{"formula": "GaAl2", "sg": "P-3m1", "case": "-1.2% biaxial strain parallel to (0001)", "xc": "PBEsol", "remark": "doubtful: the k-mesh, or the interpolation on it, may be too coarse", "average in-plane stress (tensile positive) [GPa]": -2.284}
{"formula": "TiSiO4 (titanium orthosilicate)", "sg": "C2", "case": "+1% biaxial strain parallel to (001)", "xc": "MACE-MPA-0 (machine-learned potential)", "average in-plane stress (tensile positive) [GPa]": 0.706}
{"formula": "BaAlSiH", "sg": "P3m1", "case": "-0.8% biaxial strain parallel to (0001)", "xc": "PBE", "average in-plane stress (tensile positive) [GPa]": -1.161}
{"formula": "monoclinic zirconium molybdate", "sg": "C2/c", "case": "+3% biaxial strain parallel to (010)", "xc": "PBE", "average in-plane stress (tensile positive) [GPa]": 4.911}
{"formula": "RbHgF3", "sg": "Pm-3m", "case": "+3% biaxial strain in the (001) plane, other dimensions held", "xc": "PBE", "average in-plane stress (tensile positive) [GPa]": 2.888}
{"formula": "Cd4Hg2SeTe5", "sg": "P3m1", "case": "+2.4% biaxial strain in the (0001) plane, other dimensions held", "xc": "PBEsol", "average in-plane stress (tensile positive) [GPa]": 2.131}
{"formula": "Pb4C3Ge", "sg": "P-4m2", "case": "+3% biaxial strain in the (001) plane, other dimensions held", "xc": "PBEsol", "average in-plane stress (tensile positive) [GPa]": 4.166}
{"formula": "ordered SnS0.5Te0.5", "sg": "Pm", "case": "-0.75% biaxial strain parallel to (010)", "xc": "PET-OMAD-S (machine-learned potential)", "average in-plane stress (tensile positive) [GPa]": -0.468}
{"formula": "ordered Ge1.5Si1.5N4", "sg": "R3", "case": "-1.2% biaxial strain parallel to (10-10)", "xc": "PBE", "average in-plane stress (tensile positive) [GPa]": -5.418}
{"formula": "HfGeW2O10", "sg": "Pmm2", "case": "-1% biaxial strain in the (001) plane", "xc": "PBEsol", "average in-plane stress (tensile positive) [GPa]": -4.668}
{"formula": "ordered BaPd2P0.5As1.5", "sg": "P4mm", "case": "-1% biaxial strain parallel to (110)", "xc": "PBE", "average in-plane stress (tensile positive) [GPa]": -0.757}
{"formula": "Sr2HfFeO6", "sg": "Fm-3m", "case": "(001) plane strained biaxially by +1.6%, remaining dimensions unchanged", "xc": "r²SCAN", "average in-plane stress (tensile positive) [GPa]": -0.476}
{"formula": "RhCuAl2", "sg": "P4mm", "case": "+2% biaxial strain parallel to (001)", "xc": "PBE", "remark": "doubtful", "average in-plane stress (tensile positive) [GPa]": 4.062}
{"formula": "SrPb3", "sg": "Pm-3m", "case": "-3% biaxial strain in the (001) plane", "xc": "r²SCAN", "average in-plane stress (tensile positive) [GPa]": -2.070}
{"formula": "ordered BaZr0.5Ti0.5O3", "sg": "P4/mmm", "case": "(001) plane strained biaxially by +2%, remaining dimensions unchanged", "xc": "PBE", "average in-plane stress (tensile positive) [GPa]": 6.676}
{"formula": "BaSr2Nb3O9", "sg": "P4/mmm", "case": "(001) plane strained biaxially by -2.25%, remaining dimensions unchanged", "xc": "PBEsol", "average in-plane stress (tensile positive) [GPa]": -11.84}
{"formula": "CuSn4", "sg": "Ccce", "case": "+3% biaxial strain parallel to (010)", "xc": "PBEsol", "remark": "doubtful: the k-mesh, or the interpolation on it, may be too coarse", "average in-plane stress (tensile positive) [GPa]": 1.842}
{"formula": "ordered PbHf0.5Ti0.5O3", "sg": "Fm-3m", "case": "-2.25% biaxial strain parallel to (001)", "xc": "PBEsol", "average in-plane stress (tensile positive) [GPa]": -9.371}
{"formula": "MoC (molybdenum monocarbide)", "sg": "P3m1", "case": "-1.5% biaxial strain parallel to (0001)", "xc": "LDA", "average in-plane stress (tensile positive) [GPa]": -10.03}
{"formula": "PtAgCuAl", "sg": "Pmmm", "case": "-1% biaxial strain parallel to (001)", "xc": "PBEsol", "remark": "doubtful", "average in-plane stress (tensile positive) [GPa]": -2.794}
{"formula": "NdPd2Si2", "sg": "I4/mmm", "case": "+2.4% biaxial strain parallel to (001)", "xc": "PBEsol", "average in-plane stress (tensile positive) [GPa]": 3.175}
{"formula": "rock-salt potassium chloride", "case": "(001) plane strained biaxially by -3.6%, remaining dimensions unchanged", "xc": "PBE", "average in-plane stress (tensile positive) [GPa]": -2.035}
{"formula": "GeSi2N4", "sg": "Imma", "case": "-1.6% biaxial strain parallel to (001)", "xc": "PBE", "average in-plane stress (tensile positive) [GPa]": -8.692}
{"formula": "Ti4NiP", "sg": "P4/mcc", "case": "-1.5% biaxial strain parallel to (100)", "xc": "PBEsol", "remark": "doubtful", "average in-plane stress (tensile positive) [GPa]": -3.247}